DFT results

1. amorphous In-Ga oxide (In:Ga = 1:2), In atom (with a share of the trapped electrons; neighbours O at 2.10, 2.38 and 2.54 Å; nearest metal Ga at 3.04 Å; 2.52 Å from the defect) at an O vacancy holding one H (charge -1; as H on metal; the missing O was bonded to 1 In and 3 Ga; nearest metals Ga at 1.7 Å, Ga at 1.9 Å, Ga at 2.2 Å, In at 2.5 Å and Ga at 3.4 Å): r²SCAN (remark: a learned potential made the glass; it may ionize in a larger cell; metals trap two of the electrons, and in HSE06 such forms are almost never as stable as charge +1) s-electron gain inside the atomic sphere vs. the same atom with no defect 0.40